DFT results

When hexagonal Sc5Pt9Si7 [P-6] is calculated with r2SCAN, the perceptual lightness L* is 77, the color coordinate a* is 0.00, the b* is 2 and the CIELAB chroma C* is 2.